## B1 HfC
DFT (PBEsol) results
electronic density of states near the Fermi level (within about 0.2 eV): 0.144 states/eV per atom

## hafnium zirconium titanium nitride (HfZrTiN₃) in Imm2, (0 1 0) slab, d_slab = 6.7 Å
DFT (r2SCAN) results
electronic density of states near the Fermi level (within about 0.2 eV): 0.323 states/eV per atom